Simulation summary

CaFe3Si2 (P63/mmc) / r2SCAN meta-GGA / calculated VBM–CBM gap 0.00 eV
CaIrF6 (C2/m) / HSE06 hybrid DFT / calculated VBM–CBM gap 2.15 eV
CeGd4P5 (C2/m) / HSE06 hybrid DFT / calculated VBM–CBM gap 0.00 eV
Ga2TiF8 (C2/m) / HSE06 hybrid DFT / calculated VBM–CBM gap 3.18 eV